Within scalar-relativistic ωB97M-V, an isolated pair of neutral O and Cd atoms (lowest electronic state found, relative to the separate atoms) (remark: not checked against measurements) is found to have an interaction energy (1.8 Å apart) of -0.584 eV and an interaction energy (2 Å apart) of -1.033 eV.

Within scalar-relativistic CCSD(T), an isolated pair of neutral Kr and Ru atoms (lowest electronic state found, relative to the separate atoms) (remark: not checked against measurements) is found to have an interaction energy (3 Å apart) of 0.075 eV and an interaction energy (3.25 Å apart) of 0.020 eV.

Within scalar-relativistic CCSD(T), a single gas-phase pair of neutral Sb and Cs atoms (most stable electronic state found, E = 0 for the dissociated atoms) (remark: not checked against measurements) is found to have an interaction energy (1 Å apart) of 332.8 eV, an interaction energy (1.1 Å apart) of 221.2 eV, an interaction energy (1.2 Å apart) of 151.1 eV, an interaction energy (1.3 Å apart) of 105.4 eV, an interaction energy (1.4 Å apart) of 74.38 eV and an interaction energy (1.5 Å apart) of 52.62 eV.

Within scalar-relativistic PBE0, a single gas-phase pair of neutral Na and Nb atoms (most stable electronic state found, E = 0 for the dissociated atoms) (remark: not checked against measurements) is found to have an interaction energy (1.8 Å apart) of 3.882 eV, an interaction energy (2 Å apart) of 1.972 eV, an interaction energy (2.2 Å apart) of 0.699 eV, an interaction energy (2.4 Å apart) of -0.046 eV and an interaction energy (2.6 Å apart) of -0.453 eV.

Within scalar-relativistic PBE0, a single gas-phase pair of neutral Na and Hg atoms (most stable electronic state found, E = 0 for the dissociated atoms) (remark: not checked against measurements) is found to have an interaction energy (2 Å apart) of 2.668 eV, an interaction energy (2.2 Å apart) of 1.296 eV, an interaction energy (2.4 Å apart) of 0.580 eV, an interaction energy (2.6 Å apart) of 0.209 eV, an interaction energy (2.8 Å apart) of 0.025 eV and an interaction energy (3 Å apart) of -0.060 eV.

Within scalar-relativistic PBE0, an isolated pair of neutral Se and Te atoms (lowest electronic state found, relative to the separate atoms) (remark: not checked against measurements) is found to have an interaction energy (0.3 Å apart) of 10452.5 eV, an interaction energy (0.35 Å apart) of 7103.6 eV, an interaction energy (0.4 Å apart) of 4991.8 eV, an interaction energy (0.45 Å apart) of 3513.6 eV, an interaction energy (0.5 Å apart) of 2549.1 eV and an interaction energy (0.6 Å apart) of 1448.3 eV.

an isolated pair of neutral Ca and As atoms (lowest electronic state found, relative to the separate atoms) was studied in scalar-relativistic PBE0 (remark: not checked against measurements), where its interaction energy (0.2 Å apart) equals 12001.1 eV, its interaction energy (0.25 Å apart) equals 7313.7 eV, its interaction energy (0.3 Å apart) equals 4744.2 eV, its interaction energy (0.35 Å apart) equals 3256.8 eV, its interaction energy (0.4 Å apart) equals 2339.8 eV and its interaction energy (0.45 Å apart) equals 1690.7 eV.

a single gas-phase pair of neutral Be and Ca atoms (most stable electronic state found, E = 0 for the dissociated atoms) was studied in scalar-relativistic ωB97M-V (remark: not checked against measurements), where its interaction energy (0.3 Å apart) equals 854.9 eV, its interaction energy (0.35 Å apart) equals 594.9 eV, its interaction energy (0.4 Å apart) equals 427.9 eV, its interaction energy (0.45 Å apart) equals 318.2 eV, its interaction energy (0.5 Å apart) equals 244.2 eV and its interaction energy (0.6 Å apart) equals 154.7 eV.